DFT results

r²SCAN run on ordered Sr0.75Ca0.25O (Cmmm, no. 65), at 300 K finished: single-grain lattice thermal conductivity κ_l (a axis, 100 nm grain) = 4.0 W/(m K), intragrain lattice thermal conductivity along b for a grain size of 100 nm = 3.7 W/(m K), phonon thermal conductivity in the c direction inside one 100 nm grain = 4.5 W/(m K)
r²SCAN run on yttrium trifluoride (P6_3/m, no. 176), at 300 K finished: single-grain lattice thermal conductivity κ_l (a axis, 100 nm grain) = 3.9 W/(m K), intragrain lattice thermal conductivity along b for a grain size of 100 nm = 3.9 W/(m K), phonon thermal conductivity in the c direction inside one 100 nm grain = 7.9 W/(m K)
r²SCAN run on Na2BaAl4Si4O16 (Iba2, no. 45), at 600 K finished: single-grain lattice thermal conductivity κ_l (a axis, 100 nm grain) = 1.6 W/(m K), intragrain lattice thermal conductivity along b for a grain size of 100 nm = 1.9 W/(m K), phonon thermal conductivity in the c direction inside one 100 nm grain = 2.1 W/(m K)
r2SCAN+rVV10 run on 1T-Gd2CCl2, at 600 K finished: single-grain lattice thermal conductivity κ_l (a axis, 100 nm grain) = 3.1 W/(m K), intragrain lattice thermal conductivity along b for a grain size of 100 nm = 3.1 W/(m K), phonon thermal conductivity in the c direction inside one 100 nm grain = 0.39 W/(m K)
r²SCAN run on MgHgSi2As4 (I-4, no. 82), at 300 K finished: single-grain lattice thermal conductivity κ_l (a axis, 100 nm grain) = 2.1 W/(m K), intragrain lattice thermal conductivity along b for a grain size of 100 nm = 2.1 W/(m K), phonon thermal conductivity in the c direction inside one 100 nm grain = 1.6 W/(m K)
r2SCAN+rVV10 run on Ga3AsSe3 (Cm, no. 8), at 600 K finished: single-grain lattice thermal conductivity κ_l (a axis, 100 nm grain) = 2.0 W/(m K), intragrain lattice thermal conductivity along b for a grain size of 100 nm = 4.0 W/(m K), phonon thermal conductivity in the c direction inside one 100 nm grain = 1.9 W/(m K)
r2SCAN+U run on Li2NiO3 (C2/m), at 600 K finished: single-grain lattice thermal conductivity κ_l (a axis, 100 nm grain) = 5.8 W/(m K), intragrain lattice thermal conductivity along b for a grain size of 100 nm = 5.7 W/(m K), phonon thermal conductivity in the c direction inside one 100 nm grain = 3.4 W/(m K)
r2SCAN+rVV10 run on hexagonal boron nitride, at 600 K finished: single-grain lattice thermal conductivity κ_l (a axis, 100 nm grain) = 140 W/(m K), intragrain lattice thermal conductivity along b for a grain size of 100 nm = 140 W/(m K), phonon thermal conductivity in the c direction inside one 100 nm grain = 3.2 W/(m K)
r²SCAN run on V2S3 (P-1), at 300 K finished: single-grain lattice thermal conductivity κ_l (a axis, 100 nm grain) = 0.82 W/(m K), intragrain lattice thermal conductivity along b for a grain size of 100 nm = 0.90 W/(m K), phonon thermal conductivity in the c direction inside one 100 nm grain = 0.94 W/(m K)
r²SCAN run on LiErP4O12 (C2/c), at 600 K finished: single-grain lattice thermal conductivity κ_l (a axis, 100 nm grain) = 1.6 W/(m K), intragrain lattice thermal conductivity along b for a grain size of 100 nm = 1.6 W/(m K), phonon thermal conductivity in the c direction inside one 100 nm grain = 1.3 W/(m K)
r2SCAN+rVV10 run on Ba3Sc2Bi4 (C2/m, no. 12), at 300 K finished: single-grain lattice thermal conductivity κ_l (a axis, 100 nm grain) = 0.63 W/(m K), intragrain lattice thermal conductivity along b for a grain size of 100 nm = 1.3 W/(m K), phonon thermal conductivity in the c direction inside one 100 nm grain = 0.57 W/(m K)
r²SCAN run on ordered Mg0.5Cd0.5O (R-3m, no. 166), at 600 K finished: single-grain lattice thermal conductivity κ_l (a axis, 100 nm grain) = 3.8 W/(m K), intragrain lattice thermal conductivity along b for a grain size of 100 nm = 3.8 W/(m K), phonon thermal conductivity in the c direction inside one 100 nm grain = 2.8 W/(m K)
r²SCAN run on Ca3V2O3S4 (P6_3, no. 173), at 600 K finished: single-grain lattice thermal conductivity κ_l (a axis, 100 nm grain) = 0.81 W/(m K), intragrain lattice thermal conductivity along b for a grain size of 100 nm = 0.81 W/(m K), phonon thermal conductivity in the c direction inside one 100 nm grain = 1.2 W/(m K)
r²SCAN run on BiAu3O6 (C2/m, no. 12), at 600 K finished: single-grain lattice thermal conductivity κ_l (a axis, 100 nm grain) = 1.5 W/(m K), intragrain lattice thermal conductivity along b for a grain size of 100 nm = 2.4 W/(m K), phonon thermal conductivity in the c direction inside one 100 nm grain = 1.1 W/(m K)
r2SCAN+U run on vanadium fluorophosphate (C2/c, no. 15), at 300 K finished: single-grain lattice thermal conductivity κ_l (a axis, 100 nm grain) = 8.2 W/(m K), intragrain lattice thermal conductivity along b for a grain size of 100 nm = 3.4 W/(m K), phonon thermal conductivity in the c direction inside one 100 nm grain = 7.8 W/(m K)
r²SCAN run on Pd(SeO3)2 (P21/c), at 600 K finished: single-grain lattice thermal conductivity κ_l (a axis, 100 nm grain) = 5.9 W/(m K), intragrain lattice thermal conductivity along b for a grain size of 100 nm = 2.7 W/(m K), phonon thermal conductivity in the c direction inside one 100 nm grain = 4.1 W/(m K)
r²SCAN run on Li2BeSiS4 (I-4, no. 82), at 300 K finished: single-grain lattice thermal conductivity κ_l (a axis, 100 nm grain) = 8.2 W/(m K), intragrain lattice thermal conductivity along b for a grain size of 100 nm = 8.2 W/(m K), phonon thermal conductivity in the c direction inside one 100 nm grain = 8.7 W/(m K)
r²SCAN run on monoclinic yttrium oxytungstate, at 600 K finished: single-grain lattice thermal conductivity κ_l (a axis, 100 nm grain) = 2.2 W/(m K), intragrain lattice thermal conductivity along b for a grain size of 100 nm = 2.5 W/(m K), phonon thermal conductivity in the c direction inside one 100 nm grain = 2.1 W/(m K)
r²SCAN run on β-zinc tetraborate, at 300 K finished: single-grain lattice thermal conductivity κ_l (a axis, 100 nm grain) = 10 W/(m K), intragrain lattice thermal conductivity along b for a grain size of 100 nm = 10 W/(m K), phonon thermal conductivity in the c direction inside one 100 nm grain = 13 W/(m K)
r2SCAN+rVV10 run on Ag2MgP2S6 (C2/c, no. 15), at 300 K finished: single-grain lattice thermal conductivity κ_l (a axis, 100 nm grain) = 1.5 W/(m K), intragrain lattice thermal conductivity along b for a grain size of 100 nm = 1.4 W/(m K), phonon thermal conductivity in the c direction inside one 100 nm grain = 0.45 W/(m K)
r2SCAN+rVV10 run on ZnCl2 (P42/nmc), at 300 K finished: single-grain lattice thermal conductivity κ_l (a axis, 100 nm grain) = 3.4 W/(m K), intragrain lattice thermal conductivity along b for a grain size of 100 nm = 3.4 W/(m K), phonon thermal conductivity in the c direction inside one 100 nm grain = 0.37 W/(m K)
r2SCAN+U run on Ba2CaCr2O6 (I4/mmm, no. 139), at 600 K finished: single-grain lattice thermal conductivity κ_l (a axis, 100 nm grain) = 3.2 W/(m K), intragrain lattice thermal conductivity along b for a grain size of 100 nm = 3.2 W/(m K), phonon thermal conductivity in the c direction inside one 100 nm grain = 1.3 W/(m K)
r²SCAN run on ordered Hg0.5Zn0.5S (Pmc2_1, no. 26), at 300 K finished: single-grain lattice thermal conductivity κ_l (a axis, 100 nm grain) = 2.2 W/(m K), intragrain lattice thermal conductivity along b for a grain size of 100 nm = 0.75 W/(m K), phonon thermal conductivity in the c direction inside one 100 nm grain = 1.0 W/(m K)
r2SCAN+rVV10 run on titanium oxydifluoride (C222_1, no. 20), at 300 K finished: single-grain lattice thermal conductivity κ_l (a axis, 100 nm grain) = 3.8 W/(m K), intragrain lattice thermal conductivity along b for a grain size of 100 nm = 2.0 W/(m K), phonon thermal conductivity in the c direction inside one 100 nm grain = 5.4 W/(m K)